Crystal	Symmetry	System	Method	Remark	FWHM at 0 K of the luminescence from hole capture by a centre of charge -6 [eV]
monoclinic HfO2	P21/c	Ir on Hf's site, net spin 0 μB at charge -5 and 1 μB at charge -6, in a metastable form at charge -5	DD-r2SCAN	the same atoms are lower as another defect; an unsure charge correction; the host also self-traps holes; such values missed their lab check	0.46